Mg₈Hg₇Zn₁₆GeS₃₂ (101) (No. 111)
functional: r2SCAN
specific surface energy: 0.4 J/m^2